Formula	System	Method	Remark	⁷¹Ga quadrupolar coupling constant C_Q [MHz]
am-Ga2O3	Ga atom (bonded to 4 O; 3.09 Å from the defect) at an O vacancy (charge +2; the missing O was bonded to 3 Ga; nearest metals Ga at 2.3 Å, Ga at 2.3 Å, Ga at 2.5 Å, Ga at 3.1 Å and Ga at 3.1 Å)	HSE06 on r²SCAN geometries	such values missed their lab check; a learned potential made the glass	13.5